Q: What does a mean-field microkinetic model on optB88-vdW//rev-vdW-DF2 (worse than guessing on published processes) give for nickel thermal ALD on Ni(111), precursor NiCl₂, second reactant HI, third reactant H₂ (doses: 10 Pa for 2 s then 100 Pa for 10 s then 100 Pa for 10 s, with 5 s purges) (remark: this model missed its lab check; growth may be false or begin too cold, as the functionals may put it too far downhill; no growth of Ni)?
A: The net Ni growth per cycle at 100 °C is 0.026 atoms/nm².

Q: What does one-shot HSE06 on r²SCAN+rVV10 orbitals and geometries give for a free-standing (101) film of 8 cation layers cut from tetragonal (P42/nmc) Hf0.5Zr0.5O2 (indexed on a 3.6 × 3.6 × 5.2 Å cell, Hf and Zr in alternate planes, with 4 × (O replaced by 2 F) on each face per 45 Å² cell) (remark: not checked against measurements; it may have no barrier to the lower form; only metastable; the k-mesh can miss a band edge)?
A: The electron affinity χ on the side with the higher vacuum level is 3.46 eV and the electron affinity of the surface with the lower vacuum level is 3.36 eV.

Task: estimate the r²SCAN+rVV10 result for one N2 molecule in non-crystalline GeSe₂ (remark: not checked against measurements; a learned potential made the glass; in some cells the top is approximate, as no saddle converged).
Answer: median permeation activation energy EP (5 cells, maximum along the most favorable pathway through the glass, measured from the free gas) 0.63 eV and ZPE-corrected Ea for permeation (energy maximum on the lowest-barrier route through the amorphous solid, relative to the free gaseous permeant, median of 5 cells) 0.66 eV

Q: What does HSE06 on r²SCAN geometries give for Ru migration by the interstitial mechanism in Ta5N6 (space group P63/mcm) (remark: not checked against measurements; a lower path may be missing; may be a little too low, as the path may rely on the cell's periodic images; a hybrid on so coarse a k-mesh is unreliable in a metal)?
A: The barrier to migration parallel to the (001) plane is 3.28 eV.

Q: What does dielectric-dependent r²SCAN hybrid on r²SCAN geometries give for interstitial Mo at the 90° Shockley partial in Si (space group Fd-3m) (Burgers vector 1/6⟨112⟩, line along ⟨110⟩, glide plane (111), core structure: glide set, with the single-period reconstruction, one defect per 15.4 Å of line) (remark: the same calculation in r2SCAN missed its lab check; the clean core has a lower form, which was corrected for)?
A: The dislocation binding energy of the defect with charge 0, positive if attractive is 0.60 eV.

Task: estimate the rev-vdW-DF2 on r²SCAN+rVV10 geometries result for a single Cr atom on unsupported pristine single-layer graphene at 2% equibiaxial tensile strain (remark: not checked against measurements; assumes that the spin changes freely).
Answer: energy barrier for passing through the monolayer from the landing site 7.00 eV

Q: What does LAK with a full core hole on r²SCAN geometries give for an O atom (neighbours Zn at 1.96 Å (which has 4 O), Zn at 2.09 Å (4 O), In at 2.19 Å (6 O), In at 2.21 Å (6 O)) in a-InZnO (In:Zn = 1:2) (pristine, quenched model 3, 1 eV broadening, energies calibrated against the measured ZnO peak) (remark: not checked against measurements; a learned potential made the glass)?
A: The maximum cross-section σ_max of the 1st of 2 O K-edge absorption peaks is 1.19 Mb and the X-ray absorption cross-section σ at the 2nd of 2 O K-edge peaks is 0.62 Mb.

Task: estimate the HSE06 on r²SCAN geometries result for an O atom (bonded to 2 In and 1 Zn; 3.16 Å from the defect) at an O vacancy holding two H (charge 0; as two H on metals; the missing O was bonded to 3 In and 1 Ga; nearest metals Ga at 1.9 Å, In at 2.3 Å, In at 2.4 Å, In at 2.8 Å and Zn at 3.3 Å) in low-density non-crystalline InGaZnO₄ (mass density 5.53 g/cm³) (remark: such values missed their lab check; a learned potential made the glass; includes a lasting rearrangement of the glass).
Answer: oxygen-17 quadrupolar coupling C_Q 5.67 MHz

Task: estimate the HSE06-D3(BJ) on r²SCAN+rVV10 geometries result for a bilayer of MoSiGeN4 (N-Si-N-Mo-N-Ge-N from the bottom) on MoSiGeN4 (N-Ge-N-Mo-N-Si-N from the bottom) midway between AbBcBbA BaAcAaB and AbBcBbA CbBaBbC stacking (stacking listed bottom to top, anions in uppercase) (remark: not checked against measurements; sensitive to the layer spacing, which this method didn't relax).
Answer: energy relative to the AbBcBbA BaAcAaB stacking 60.30 meV per unit cell

Q: What does r²SCAN give for an O atom (bonded to 3 Ga; 2.50 Å from the defect) at interstitial H (charge -1; as a hydroxyl; nearest metals Ga at 2.3 Å, Ga at 2.5 Å, Ga at 2.7 Å, Ga at 2.8 Å and Ga at 3.0 Å) in amorphous Ga₂O₃ (a-Ga₂O₃) (remark: such values missed their lab check; a learned potential made the glass; metals trap two of the electrons; includes a lasting rearrangement of the glass; the sign means little, as η is near 1)?
A: The oxygen-17 quadrupolar coupling C_Q is -5.32 MHz and the quadrupolar asymmetry parameter ηQ is 0.96.

Task: estimate the r²SCAN ΔSCF on r²SCAN+rVV10 geometries result for an O atom (bonded to N) of intact adsorbed Co(CO)3(NO) on (0001) face of ruthenium with 25% of its hcp hollows filled by oxygen in a 2×2 superstructure (adsorbed at a surface density of 0.99 × 10¹⁴ per cm²) (remark: its lab check passed, but had no case like this).
Answer: O 1s binding energy (referenced to the Fermi level, calibrated to one measured line) 532.58 eV

Task: estimate the r²SCAN-D4/SMD//B3LYP-D4 result for aqueous H₂O₂/F⁻ oxidation of the Si-Ge bond in a SiH₃-GeH₃ cluster representing SiGe (extra explicit H2O: 3, etchant: 1 M and preassociated, oxidation: multistep) (remark: this method missed its lab check).
Answer: Gibbs energy change ΔG for forming the prereaction complex from the separated reactants at 25 °C 25.0 kJ/mol, G(TS1) − ΣG(isolated reactants) at 25 °C (Si–O bond formation and 2 H transfers) 64.9 kJ/mol, ΔG of the adduct intermediate with respect to the separate reactants at 25 °C 61.1 kJ/mol, ΔG‡ of TS2 measured from the separated reactants at 25 °C (Ge–O formation with Si–Ge and O–O scission and H transfer) 62.1 kJ/mol and Gibbs free energy of the product complex relative to the separated reactants at 25 °C -389.6 kJ/mol

Task: estimate the r²SCAN result for a Zn atom (bonded to 4 O; 2.81 Å from the defect) at an O vacancy (charge +2; the missing O was bonded to 2 Ga; nearest metals Ga at 1.6 Å, Ga at 2.7 Å, Zn at 2.8 Å, Ga at 3.1 Å and In at 3.5 Å) in a-InGaZnO (In:Ga:Zn = 1:3:2) (remark: such values missed their lab check; a learned potential made the glass; includes a lasting rearrangement of the glass).
Answer: ⁶⁷Zn quadrupolar coupling constant C_Q 24.2 MHz and quadrupolar asymmetry parameter ηQ 0.69

Q: What does rev-vdW-DF2 give for Pd_2 on β-Si₃N₄(101̄0) (4.5 NH₂ nm⁻² and 4.5 NH nm⁻²) (most favorable adsorption geometry found, cluster unreacted with the surface) (remark: the same calculation in r2SCAN+rVV10 missed its lab check)?
A: The E/atom above the bulk metal is 2.12 eV and the Eb/n relative to isolated gas-phase atoms (positive = bound) is 1.90 eV.

Q: What does r²SCAN on HSE06 geometries give for the Sc(Hf)-Lu(Hf) associate in baddeleyite-type HfO₂ (charge -1, spin 1/2, about C1 symmetry, nucleus: O with 3 Hf at 2.04 to 2.19 Å, 2.71 Å from the atom with the most spin) (remark: this charge is never the stable one; the sign means little, as η is near 1)?
A: The ¹⁷O quadrupolar coupling constant CQ is -1.63 MHz.

Task: estimate the RPBE//rev-vdW-DF2 result for atomic F coadsorbed with a pre-existing Si adlayer (14.5 atoms nm⁻²) on Si-terminated tetragonal WSi₂(112) (supercell area of 1.24 nm²) (remark: the same calculation in rev-vdW-DF2 missed its lab check on clean surfaces; the surface itself rearranges; the search may have missed a lower arrangement of the layer).
Answer: adsorption energy E_ads (negative = bound) -5.21 eV and ΔΔE_ads vs. clean surface (positive = weaker binding) 0.05 eV